First-principles data

1. wurtzite GaN (space group P63mc), As on N's site, charge +1, spin 1/2, about C1 symmetry, nucleus: Ga with 3 N at 1.92 to 1.93 Å and 1 As at 2.29 Å, 2.29 Å from the atom with the most spin: PBEsol on HSE06 geometries (remark: the isotropic part lacks core polarization) isotropic hyperfine parameter a(⁶⁹Ga) -30.9 MHz, axial hyperfine coupling constant b of ⁶⁹Ga (with A∥ = a + 2b) -1.62 MHz
2. β-Ga2O3, v_Ga, charge 0, spin 1/2, on the Ga site with 4 O at a mean 1.84 Å, about C1 symmetry, nucleus: Ga with 4 O at 1.83 to 1.85 Å, 3.98 Å from the atom with the most spin: HSE06 (remark: this charge is never the stable one; the isotropic part lacks core polarization) isotropic hyperfine parameter a(⁶⁹Ga) 3.41 MHz, axial hyperfine coupling constant b of ⁶⁹Ga (with A∥ = a + 2b) 0.94 MHz